Calculated properties

With r2SCAN-D4/SMD//B3LYP-D4, we obtain for the aqueous oxidation of the Si-Si bond of SiH2(NH2)-SiH3 (a cluster model of silicon-rich nitride) by HO2⁻ (3 further explicit waters, etchant at 1 mol/L, multistep oxidation) (remark: this method missed its lab check) a ΔG of the product complex vs. separated reactants (25 °C) of -525.2 kJ mol⁻¹.

With r2SCAN+rVV10, we obtain for a top Ca atom (originally bonded to 7 F) carrying 2 C2H5 (the surface has 2 F fewer) on (111)-oriented CaF2 surface (1.52 nm² cell) a net Bader charge on the Ca atom of 1.66 e, a Σq_Bader over the ligands of -1.54 e, an outward relaxation of the Ca atom of 0.04 angstrom, a minimum bond length of the Ca atom to the surface of 2.33 angstrom and a remaining surface coordination of the Ca atom, ligands excluded of 5.

Calculations on Si-Cl acid hydrolysis of Si(SiH3)3-Cl with H3O⁺ (halogen-etched Si cluster model, aqueous) (1 further explicit water, etchant at 1 mol/L, direct path with no adduct) with ωB97M-V/SMD//B3LYP-D4 (remark: this method missed its lab check; with so few waters the separated reactants lie too high, so the etchant seems too reactive) yield a Gibbs free energy of the reactant complex relative to the separated reactants at 25 °C of 35.5 kJ mol⁻¹.

Calculations on CH3O adsorbed on Ir(111) precovered with 1.9 (EtCp) per nm² (1.61 nm² cell) with rev-vdW-DF2 (remark: this method missed its lab check on clean surfaces) yield an E_form (ref. CH4(g), H2O(g), H2(g)) of 1.12 eV.

Calculations on Os diffusing by the vacancy mechanism in platinum dialuminide (PtAl2) (#225) (on Al's site, paired with a vacancy of Al) with PBEsol on r2SCAN geometries (remark: the same calculation in r2SCAN missed its lab check) yield an Ea for diffusion at constant cv of 1.46 eV.

With r2SCAN+rVV10, we obtain for the reaction Pt(MeCp)Me3 → Pt(MeCp)Me2* + Me* (dissociative adsorption) on uncovered Pt(111) surface (1.07 nm² cell) (remark: crowded by its periodic images; its electronic state is in doubt) a net Bader charge of the reacting C atom at the saddle point of -0.20 e.

With PBEsol on HSE06 geometries, we obtain for Re at the Ti position in rutile (titanium(IV) oxide) (charge 0, spin 3/2, about D2h symmetry, nucleus: Ti with 6 O at 1.93 to 1.99 Å, 3.58 Å from the atom with the most spin, mean of 4 alike) a net spin within the atom's Voronoi cell of 0.043 electrons.

With DD-r2SCAN, we obtain for interstitial Ru in 4H-carborundum (net spin 1 μB at charge +1 and 0 μB at charge 0, in a metastable form at charge 0) (remark: one charge is never the lowest (negative U); a lower electronic state was found; such barriers missed their lab check, and real ones can be far lower) a classical barrier to electron trapping by the defect in charge state +1, from configuration-coordinate curves of 0.03 eV, a Marcus-theory energy barrier to electron capture, initial charge +1 of 0.00 eV and an activation barrier for capture of a hole at charge 0, Marcus model of 1.50 eV.

Calculations on the reaction Si* + 2 BBr3(g) → [2 B in Si's place, with 2 Br adsorbed]* + SiBr4(g) at a top Si atom (originally bonded to 4 O) on amorphous SiO2 containing 1.4 free OH per nm² (1.45 nm² cell) with HSE06-D3(BJ)//r2SCAN+rVV10 (remark: not checked against measurements; a state may be metastable; another Si also takes a fifth neighbour, which the equation doesn't show; one patch of a glass that a learned potential made; the site is in a strained three-membered ring; the surface is metastable, as it has a lower form) yield a reaction energy for the conversion step of -3.57 eV.

Calculations on a single Ge adatom on monolayer MoTe2 with r2SCAN+rVV10 (remark: this method missed its lab check on barriers; functionals disagree on its spin) yield a lowest hopping diffusion barrier of 0.135 eV.

With HSE06 on r2SCAN geometries, we obtain for an O atom (bonded to 1 Ga and 2 Zn; 3.07 Å from the defect) at an O vacancy (charge +2; the missing O was bonded to 4 Zn; nearest metals Zn at 2.1 Å, Zn at 2.4 Å, Zn at 2.6 Å, Zn at 3.0 Å and Ga at 3.2 Å) in amorphous Ga-Zn mixed oxide with a molar Ga-to-Zn ratio of 1:5 (remark: such values missed their lab check; a learned potential made the glass; includes a lasting rearrangement of the glass) an electric quadrupole coupling constant C_Q of the O-17 nucleus of 2.75 MHz.

With DFT-PBEsol, we obtain for ZrO2 (polar orthorhombic, No. 29) doped with Sr and Nb on 6.25% and 12.5% of the cation sites respectively (stress-free, one quasi-random Zr26Nb4Sr2O64 cell, uniform polarization reversal with the polar and spacer layers swapping roles) (remark: not checked against measurements) a ferroelectric switching barrier of 30.9 meV per formula unit, an energy of the switched state referenced to the as-built state, dopants staying on the same sites of 4.8 meV per formula unit and a spontaneous polarisation along c, taken as half the switched charge of 49.8 μC cm⁻².

Calculations on HfO2 with the monoclinic P21/c structure, Sc acceptors on 6.25% of the cation sublattice, O-site vacancies (1.56%) providing charge compensation (clamped to the polar phase's (001) plane at -1% biaxial strain, in its own lowest orientation, one quasi-random Hf30Sc2O63 cell) with DFT (LDA) (remark: not checked against measurements) yield a total energy relative to the ferroelectric orthorhombic (Pca2_1) film of -39.5 meV per formula unit.

Calculations on the reaction MoO2Cl2* + Si* → MoO2Cl* + SiCl* on Mo(321) precovered with 5.4 Si per nm² (1.11 nm² cell) with optB88-vdW//rev-vdW-DF2 (remark: the same calculation in rev-vdW-DF2 missed its lab check on clean surfaces' barriers; the barrier may be too low, as DFT didn't follow the whole path) yield a transition-state destabilization relative to the clean surface, both energies referenced to the gas (positive = less stable) of 3.05 eV.

Calculations on gaseous CNMe (name: methyl isocyanide) with binary-encounter-Bethe (BEB) theory on G0W0 levels//ωB97X-D3(BJ) (remark: not checked against measurements) yield an electron energy at the peak of the ionisation cross section of 80 eV.

With rev-vdW-DF2, we obtain for the reaction H2O* → OH* + H* on Ru(0001) precovered with 0.6 cymene per nm² (1.59 nm² cell, cymene: p-cymene) (remark: this method missed its lab check on clean surfaces' barriers; the clean surface's cell may differ in width) a transition-state destabilization relative to the clean surface, both energies referenced to the gas (positive = less stable) of -0.12 eV.